First-principles data

Within r2SCAN meta-GGA, the (001) Ti8GeSi7 surface in P-1, no. 2 is found to have a work function of 3.96 eV. Ca3PdSnO6 in C2/c was studied in r2SCAN+rVV10, where its formation energy equals -2.41 eV per atom.